At the HISS level, O vacancy in the vicinity of the a-SiO2/a-Al2O3 interface (interface 2, depth 4.5 Å into a-SiO2, 2 silicon neighbors) (remark: one site in one model; a metastable level in HSE06; the same calculation in HSE06 missed its lab check) shows a +1/0 trap level above the valence band edge of amorphous Al2O3 of 3.64 eV.